We ran r²SCAN on HSE06 geometries on the N<sub>O</sub>-Mg<sub>Si</sub> complex in alpha-quartz silica (#154) (charge +1, spin 1, about C1 symmetry, nucleus: O with 2 Si at 1.59 to 1.63 Å, 2.79 Å from the atom with the most spin) (remark: in a test radical the isotropic part was over 25% off the all-electron value) and found that its ¹⁷O isotropic hyperfine coupling constant is -8.72 MHz and its ¹⁷O anisotropic HFCC A<sub>aniso</sub> (A∥ = A<sub>iso</sub> + 2A_aniso) is -2.29 MHz.